Crystal & Case & Theory & Remark & Result \\
\hline
aqueous cleavage of the Si-O bond of Si(OH)3-OSiH3 (a cluster model of SiO2) by water (helped by NH4⁺) & 3 additional explicit water molecules, 1 M etchant, associative pathway, not the lowest path found & PBE0-D3(BJ)/SMD//B3LYP-D4 & this method missed its lab check & Gibbs energy barrier at 25 °C (largest rise from the reactants or any minimum reached first) 81.9 kJ/mol \\
the aqueous cleavage of the Si-Ge bond of SiH2(GeH3)-GeH3 (a cluster model of SiGe) by water (helped by F⁻) & 3 further explicit waters, etchant at 1 mol/L, direct path with no adduct & ωB97M-V/C-PCM//B3LYP-D4 & this method missed its lab check; ωB97M-V's barriers for Ge and SiGe are far above those from measured etch rates & Gibbs energy barrier at 25 °C (largest rise from the reactants or any minimum reached first) 80.4 kJ/mol; log10 of the Eyring rate per bond in s⁻¹ (25 °C, 1 mol/L of etchant) -1.3 \\
the aqueous cleavage of the Si-O bond of Si(CH3)(OH)2-OSiH3 (a cluster model of a low-k organosilicate) by water (helped by NH3) & 3 further explicit waters, etchant at 1 mol/L, associative path & ωB97M-V/C-PCM//B3LYP-D4 & this method missed its lab check & Gibbs energy barrier at 25 °C (largest rise from the reactants or any minimum reached first) 73.0 kJ/mol; log10 of the Eyring rate per bond in s⁻¹ (25 °C, 1 mol/L of etchant) 0.0 \\
the aqueous cleavage of the Si-O bond of SiF3-OB(OH)2 (a cluster model of borosilicate glass) by HF2⁻ & 3 further explicit waters, etchant at 1 mol/L, an alternative to the lowest path found, associative path & ωB97M-V/SMD//B3LYP-D4 & this method missed its lab check; rough, as a constrained structure stands in for a saddle & Gibbs energy barrier at 25 °C (largest rise from the reactants or any minimum reached first) 19.4 kJ/mol \\